First-principles data

Crystal  Symmetry  System  Functional  Remark  mh* (harmonic average over directions) [m₀]
Hg2ZnTe3  C2  +1% biaxial strain in the (001) plane  DFT-LDA  doubtful  0.509
PbHgZnS3  P3m1  -  GGA-PBEsol  -  0.420